Q: What does PBEsol+DMFT give for VWSe2Te2 (P3m1)?
A: The largest persistent d-electron local moment in the paramagnet is 0.714 μ_B, the largest equal-time local magnetic moment of any d shell is 1.962 μ_B and the effective mass enhancement is 1.711.

Q: What does PBEsol+DMFT give for WPt2Ni (Pmmm)?
A: The largest persistent d-electron local moment in the paramagnet is 0.129 μ_B, the largest equal-time local magnetic moment of any d shell is 1.025 μ_B and the effective mass enhancement is 1.235.

Task: estimate the PBEsol+DMFT result for NbCuO3 (#148).
Answer: largest persistent d-electron local moment in the paramagnet 0.052 μ_B and largest equal-time local magnetic moment of any d shell 1.324 μ_B

Task: estimate the PBEsol+DMFT result for Nb2VRh (P4/mmm) (+1.5% biaxial strain in the (001) plane).
Answer: largest persistent d-electron local moment in the paramagnet 0.257 μ_B, largest equal-time local magnetic moment of any d shell 1.836 μ_B and effective mass enhancement 1.212

Task: estimate the PBEsol+DMFT result for NiNbB (#189).
Answer: largest persistent d-electron local moment in the paramagnet 0.054 μ_B, largest equal-time local magnetic moment of any d shell 1.704 μ_B and effective mass enhancement 1.182

Q: What does PBEsol+DMFT give for YScCuNi (F-43m) (on the lattice of YScIrNi)?
A: The largest persistent d-electron local moment in the paramagnet is 0.069 μ_B, the largest equal-time local magnetic moment of any d shell is 1.012 μ_B and the effective mass enhancement is 1.099.

Q: What does PBEsol+DMFT give for MnTiBaAs2O (#47)?
A: The largest persistent d-electron local moment in the paramagnet is 3.470 μ_B and the largest equal-time local magnetic moment of any d shell is 3.663 μ_B.

Q: What does PBEsol+DMFT give for D03 Fe3Ge (biaxially strained by +1% in the (110) plane)?
A: The largest persistent d-electron local moment in the paramagnet is 2.406 μ_B and the largest equal-time local magnetic moment of any d shell is 2.649 μ_B.

Q: What does PBEsol+DMFT give for MoTaAs2 (#44) (biaxially strained by -2% in the (100) plane)?
A: The largest persistent d-electron local moment in the paramagnet is 0.093 μ_B, the largest equal-time local magnetic moment of any d shell is 1.754 μ_B and the effective mass enhancement is 1.065.

Task: estimate the PBEsol+DMFT result for TaTiSb (#139) (sheared by +5.4% between the [001] and [110] axes).
Answer: largest persistent d-electron local moment in the paramagnet 0.234 μ_B, largest equal-time local magnetic moment of any d shell 1.690 μ_B and effective mass enhancement 1.223

Q: What does PBEsol+DMFT give for delafossite CoPdO2 (#166) (biaxially strained by +1.6% in the (10-10) plane)?
A: The largest persistent d-electron local moment in the paramagnet is 0.091 μ_B, the largest equal-time local magnetic moment of any d shell is 1.043 μ_B and the effective mass enhancement is 1.268.

Task: estimate the PBEsol+DMFT result for Sc3Rh3Ge2Si (P-62m).
Answer: largest persistent d-electron local moment in the paramagnet 0.058 μ_B, largest equal-time local magnetic moment of any d shell 1.203 μ_B and effective mass enhancement 1.057

Q: What does PBEsol+DMFT give for PdTa (#129) (biaxially strained by +1.5% in the (001) plane)?
A: The largest persistent d-electron local moment in the paramagnet is 0.018 μ_B, the largest equal-time local magnetic moment of any d shell is 0.821 μ_B and the effective mass enhancement is 1.008.

Q: What does PBEsol+DMFT give for SnRu3Sc2 (#12)?
A: The largest persistent d-electron local moment in the paramagnet is 0.106 μ_B, the largest equal-time local magnetic moment of any d shell is 1.432 μ_B and the effective mass enhancement is 1.137.

Q: What does PBEsol+DMFT give for Ru5Ge (#10) (ε_[010] = +2%, uniaxial)?
A: The largest persistent d-electron local moment in the paramagnet is 0.236 μ_B, the largest equal-time local magnetic moment of any d shell is 1.587 μ_B and the effective mass enhancement is 1.233.

Task: estimate the PBEsol+DMFT result for FeCu4S4 (I-42m).
Answer: largest persistent d-electron local moment in the paramagnet 2.814 μ_B and largest equal-time local magnetic moment of any d shell 3.017 μ_B

Task: estimate the PBEsol+DMFT result for InMnAgS3 (#1).
Answer: largest persistent d-electron local moment in the paramagnet 4.710 μ_B and largest equal-time local magnetic moment of any d shell 4.742 μ_B

Task: estimate the PBEsol+DMFT result for Pt2PdFe (#123) (ε_[110] = +1.5%, uniaxial).
Answer: largest persistent d-electron local moment in the paramagnet 2.937 μ_B and largest equal-time local magnetic moment of any d shell 3.068 μ_B

Task: estimate the PBEsol+DMFT result for CuPd3Pt2 (#123).
Answer: largest persistent d-electron local moment in the paramagnet 0.112 μ_B, largest equal-time local magnetic moment of any d shell 0.777 μ_B and effective mass enhancement 1.062

Q: What does PBEsol+DMFT give for TiSiC2 (#186) (cell parameters taken from HfSiC2)?
A: The largest persistent d-electron local moment in the paramagnet is 0.037 μ_B and the largest equal-time local magnetic moment of any d shell is 1.446 μ_B.

Task: estimate the PBEsol+DMFT result for AlNi2Pd (#123) (pressure: 7.5 GPa).
Answer: largest persistent d-electron local moment in the paramagnet 0.208 μ_B, largest equal-time local magnetic moment of any d shell 1.001 μ_B and effective mass enhancement 1.764

Task: estimate the PBEsol+DMFT result for Co2Ru3W (#187).
Answer: largest persistent d-electron local moment in the paramagnet 0.666 μ_B, largest equal-time local magnetic moment of any d shell 1.639 μ_B and effective mass enhancement 1.719

Q: What does PBEsol+DMFT give for GaIr2Ti (#139)?
A: The largest persistent d-electron local moment in the paramagnet is 0.017 μ_B, the largest equal-time local magnetic moment of any d shell is 1.504 μ_B and the effective mass enhancement is 1.042.

Q: What does PBEsol+DMFT give for FeCaS2O8 (#12)?
A: The largest persistent d-electron local moment in the paramagnet is 3.873 μ_B and the largest equal-time local magnetic moment of any d shell is 3.889 μ_B.

Q: What does PBEsol+DMFT give for ordered Mo0.5W1.5Ta (#38)?
A: The largest persistent d-electron local moment in the paramagnet is 0.054 μ_B, the largest equal-time local magnetic moment of any d shell is 1.719 μ_B and the effective mass enhancement is 1.018.

Q: What does PBEsol+DMFT give for SrMgMnPt2 (I-4m2) (remark: not the ground state)?
A: The largest persistent d-electron local moment in the paramagnet is 3.859 μ_B and the largest equal-time local magnetic moment of any d shell is 3.947 μ_B.

Task: estimate the PBEsol+DMFT result for NbS2F2 (P-1) (at 2 GPa).
Answer: largest persistent d-electron local moment in the paramagnet 0.000 μ_B and largest equal-time local magnetic moment of any d shell 1.462 μ_B

Task: estimate the PBEsol+DMFT result for In4PdNi3 (#229).
Answer: largest persistent d-electron local moment in the paramagnet 0.055 μ_B, largest equal-time local magnetic moment of any d shell 0.931 μ_B and effective mass enhancement 1.227

Task: estimate the PBEsol+DMFT result for V2AsC (#194).
Answer: largest persistent d-electron local moment in the paramagnet 0.127 μ_B, largest equal-time local magnetic moment of any d shell 1.786 μ_B and effective mass enhancement 1.210

Task: estimate the PBEsol+DMFT result for 3R-MoTe2 (R3m) (+1.5% biaxial strain in the (0001) plane).
Answer: largest persistent d-electron local moment in the paramagnet 0.000 μ_B and largest equal-time local magnetic moment of any d shell 1.796 μ_B

Q: What does PBEsol+DMFT give for TiSc4C4 (#87)?
A: The largest persistent d-electron local moment in the paramagnet is 0.209 μ_B, the largest equal-time local magnetic moment of any d shell is 1.456 μ_B and the effective mass enhancement is 1.085.

Q: What does PBEsol+DMFT give for L12 Ni3Pt?
A: The largest persistent d-electron local moment in the paramagnet is 0.327 μ_B, the largest equal-time local magnetic moment of any d shell is 1.056 μ_B and the effective mass enhancement is 2.016.